{"compound": "Si4C3Ge", "space_group": "R3m", "method": "rev-vdW-DF2", "cell parameter a [angstrom]": 3.048, "lattice parameter c [angstrom]": 39.87, "D_calc [g cm⁻³]": 3.431, "avg. NN distance r_NN [angstrom]": 1.957}